DFT results

- TiN (100) [Fm-3m] on a BaMgF4 (010) [Cmc21] substrate: r²SCAN+rVV10 (remark: this method failed a lab check: work of separation) interface separation energy 0.71 J/m^2
- Si (111) with an α-FeSi2 overlayer, with C segregated at the interface: r²SCAN with HSE06 band edges (remark: this method failed its lab check) electron injection barrier 0.63 eV, hole injection barrier 0.49 eV
- MgPd (110) [Pm-3m] on an AlSb (110) [F-43m] substrate: r²SCAN+rVV10 shortest distance across the interface 2.46 Å, interface dipole barrier -0.34 eV
- PdSn on InAlAs2(110): r²SCAN interface energy E_int 0.67 J/m^2
- Ag (001) coating on HfC (110): r²SCAN+rVV10 interfacial separation 2.11 Å
- Hf5Ge3 (10-10) [P63/mcm]/HfSiO4 (101) [I41/amd]: r²SCAN+rVV10 with HSE06 band edges (remark: this method failed a lab check: a barrier's change between two metals on one substrate) electron injection barrier 1.95 eV, hole injection barrier 5.34 eV
- V3Ge (110) [Pm-3n] on a Mg2Sn (110) [Fm-3m] substrate: r²SCAN+rVV10 (remark: this method failed a lab check: work of separation) interface separation energy 2.69 J/m^2
- Pm-3m NiAl(110) on P63/mmc InGaO3(11-20): r²SCAN+rVV10 with HSE06 band edges (remark: this method failed a lab check: a barrier's change between two metals on one substrate) electron injection barrier -0.09 eV, hole injection barrier 3.39 eV
- P in place of Si at the interface of Mo(110) on 4H-SiC(0001), 1.22×10¹⁴ per cm²: r²SCAN (remark: the cell has a built-in field; a lone dopant may differ; an idealized interface; this method failed its lab check on Si and Ge) ΦBn 1.56 eV, Schottky barrier height for holes 1.04 eV
- ZnO (0001) with a Ti3Pt5 overlayer: r²SCAN with HSE06 band edges (remark: this method failed its lab check) electron injection barrier -0.66 eV, hole injection barrier 3.15 eV
- Pnma TiB(001) on P21/c ZrO2(11-1): r²SCAN+rVV10 with HSE06 band edges (remark: this method failed a lab check: a barrier's change between two metals on one substrate) electron injection barrier 1.31 eV, hole injection barrier 3.89 eV
- CaCd2P2 (10-11) [P-3m1] with an Ag3AsS3 (11-20) [R3c] overlayer: r²SCAN+rVV10 with HSE06 band edges hole barrier from Ag3AsS3 into CaCd2P2 -0.23 eV, electron barrier from CaCd2P2 into Ag3AsS3 -0.07 eV